At the AM05+U level, monoclinic SnAl<sub>2</sub>ZnN<sub>4</sub> [Pm] (Pm ordering, 62% unlike pairs) (remark: doubtful: it includes the strain energy of another functional's geometry) shows an energy relative to the Pm order with 46% unlike pairs of 5.142 meV/atom.

According to HSE06, orthorhombic ordered Cd<sub>0.25</sub>Hg<sub>0.25</sub>Zn<sub>0.5</sub>Te [Pmm2] (Pm ordering, 62% unlike pairs) has an energy relative to the Pm order with 46% unlike pairs of 1.069 meV/atom.

According to r²SCAN+D3(BJ), monoclinic As<sub>2</sub>TeSeBr<sub>2</sub> [Cm] (remark: doubtful: it includes the strain energy of another functional's geometry) has an energy relative to the Pm order with 46% unlike pairs of 115.9 meV/atom.

According to HSE06, monoclinic ordered Sc<sub>0.25</sub>Ga<sub>0.25</sub>Al<sub>0.5</sub>N [Pm] (Pm ordering, 62% unlike pairs) has an energy relative to the Pm order with 46% unlike pairs of -17.27 meV/atom.

According to AM05, Al4NP2Sb [Ima2] (remark: doubtful: it includes the strain energy of another functional's geometry) has an energy relative to the Pm order with 46% unlike pairs of 10.21 meV/atom.